When intermetallic SrZnInGa2 (Imm2) is calculated with optB88-vdW, the mean atomic volume is 23.4 Å³/atom.